Compound; Space group; System; observed; Functional; Remark; Magnetization M [μB per atom]
manganese iron oxide (MnFe2O4); F-43m; -; MnFe2O4 (spinel, Fd-3m): saturation moment per atom 0.714 μB (0 K); DFT-PBEsol; -; 1.11
Fe-Ir-Cu compound Fe2IrCu5; I4/mmm; at 8 GPa; -; DFT-PBE; -; 0.77
barium magnesium manganese oxide (Ba3MgMnO6); R-3c; -; -; DFT (r2SCAN); -; 0.00
TiReS2Se2; P-6m2; -2.25% biaxial strain in the (0001) plane; -; DFT-PBE; doubtful; 0.00
MgTiCl3; Cmcm; on the lattice of MgZrCl3; -; DFT-PBEsol; -; 0.49
silver vanadium fluoride (Ag2VF6); P-3m1; -; -; DFT (r2SCAN); -; 0.11
manganese telluride (MnTe2); Pa-3; -; -; hybrid DFT (HSE06); -; 1.14
NaTiSSe; Pmm2; -; -; DFT-PBEsol; -; 0.23